Simulation summary

Task: estimate the PET-MAD-S 1.6 (machine-learned potential) result for cubic ordered Sn0.5Ge0.5 in F-43m.
Answer: bulk modulus 49 GPa

Q: What does MACE-MPA-0 (machine-learned potential) give for monoclinic Al2ScGaN4 in Cm?
A: The bulk modulus is 218 GPa.

Q: What does SevenNet-0+D3(BJ) (machine-learned potential) give for BaSrCa2F8 in P2/m?
A: The bulk modulus is 70 GPa.

Task: estimate the GGA-PBEsol result for AuCuSn2 in P-3m1.
Answer: bulk modulus 93 GPa

Q: What does PET-MAD-S 1.6+D3(BJ) (machine-learned potential) give for orthorhombic In2Te5 in Cmc2_1?
A: The bulk modulus is 19 GPa.

Q: What does GGA-PBE give for cubic Zr4Co4BiSb3 in P-43m?
A: The bulk modulus is 131 GPa.

Q: What does PET-OMAD-S (machine-learned potential) give for rhombohedral Ta3W3Al2 in R32?
A: The bulk modulus is 205 GPa.

Q: What does GFN1-xTB (tight binding) give for orthorhombic ordered Sn0.2Ge0.8 in Imm2?
A: The bulk modulus is 69 GPa.

Q: What does PET-OMat-S (machine-learned potential) give for cubic Si4GeC3 in P-43m?
A: The bulk modulus is 155 GPa.

Q: What does SevenNet-0 (machine-learned potential) give for trigonal RhCo2 in P-3m1?
A: The bulk modulus is 215 GPa.

Task: estimate the Stillinger-Weber (force field) result for Zn4CdS3Se2 in Cm.
Answer: bulk modulus 77 GPa

Q: What does GGA-PBEsol give for tetragonal ordered In0.2Ga0.8As in I-4?
A: The bulk modulus is 68 GPa.

Q: What does GFN1-xTB (tight binding) give for rock-salt AgBr?
A: The bulk modulus is 55 GPa.
Experimentally, AgBr (Fm-3m) has a bulk modulus of 40.5 GPa (rock salt, single crystal, 300 K, adiabatic, from single-crystal elastic constants, ultrasonic pulse).

Task: estimate the MACE-MPA-0 (machine-learned potential) result for Fe5CoNi2 in Cmm2.
Answer: bulk modulus 196 GPa

Q: What does GGA-PBE give for rhombohedral ordered Cd0.6Hg0.4Te in R3m?
A: The bulk modulus is 35 GPa.

Task: estimate the PET-MAD-S 1.6 (machine-learned potential) result for tetragonal TaNbWC3 in I4mm.
Answer: bulk modulus 277 GPa